Ti<sub>3</sub>Se<sub>2</sub> (#139), Cl-for-Se substitution (ClSe), 1 in 10; HISS; density of states within about 0.4 eV of the Fermi energy 0.327 states/eV per atom
Yb3PbO (Pm-3m); revTPSS; density of states within about 0.4 eV of the Fermi energy 0.056 states/eV per atom
NbPd<sub>9</sub>Ag<sub>2</sub> (#123), neutral antisite Ag on the Pd sublattice (AgPd) (site 2 of 4), 24-atom cell; HISS; density of states within about 0.4 eV of the Fermi energy 0.381 states/eV per atom
A15 Cr<sub>3</sub>Ir, Sn-for-Ir substitution (SnIr), 25% Sn; GGA-PBEsol; density of states within about 0.4 eV of the Fermi energy 1.178 states/eV per atom
Au<sub>2</sub>Cu<sub>3</sub> (#83); HSE; density of states within about 0.4 eV of the Fermi energy 0.212 states/eV per atom
ordered Ta<sub>0.5</sub>Nb<sub>0.5</sub>As<sub>0.125</sub>P<sub>0.875</sub> (#8), Hf-for-Ta substitution (HfTa) (site 2 of 4), 1 in 8; HSE; density of states within about 0.4 eV of the Fermi energy 0.182 states/eV per atom
Mg<sub>5</sub>PbNb<sub>2</sub>Ir<sub>8</sub> (#42), close pair; HSE (remark: doubtful: the average over energy may be far from the value at the Fermi level itself, and can even change the other way); density of states within about 0.4 eV of the Fermi energy 0.231 states/eV per atom
Sc<sub>3</sub>P<sub>2</sub> (#62); HSE; density of states within about 0.4 eV of the Fermi energy 0.464 states/eV per atom
TaNi<sub>7</sub> (#225); GGA-PBEsol (remark: doubtful: two programs disagree under PBEsol); density of states within about 0.4 eV of the Fermi energy 1.304 states/eV per atom; near-E<sub>F</sub> spin polarization -10.14 %
ZrTa<sub>3</sub>Al<sub>2</sub>C<sub>2</sub> (#156); HSE; density of states within about 0.4 eV of the Fermi energy 0.265 states/eV per atom
ScZrSi (#129), neutral antisite Sc on the Zr sublattice (ScZr), 24-atom cell; GGA-PBEsol; density of states within about 0.4 eV of the Fermi energy 0.808 states/eV per atom
ordered Sr<sub>0.5</sub>Ca<sub>0.5</sub>Ag (#51); HISS; density of states within about 0.4 eV of the Fermi energy 0.462 states/eV per atom
IrNiAg<sub>5</sub> (#8); r2SCAN-L; density of states within about 0.4 eV of the Fermi energy 0.788 states/eV per atom
Hf<sub>3</sub>Ta<sub>2</sub>S<sub>3</sub>Se<sub>7</sub> (#156); HSE12; density of states within about 0.4 eV of the Fermi energy 0.242 states/eV per atom
Cr<sub>2</sub>GaC MAX phase, Mg-for-Ga substitution (MgGa), 1 in 8; rMS-RPBEl; density of states within about 0.4 eV of the Fermi energy 0.739 states/eV per atom
ZrFeCo<sub>4</sub> (#216), neutral vacancy on the Fe sublattice (VFe), 24-atom cell; DFT-LDA; density of states within about 0.4 eV of the Fermi energy 1.389 states/eV per atom; near-E<sub>F</sub> spin polarization -54.28 %; total spin magnetic moment of the cell 25.29 μ_B; largest local spin magnetic moment μ<sub>spin</sub> 2.870 μ_B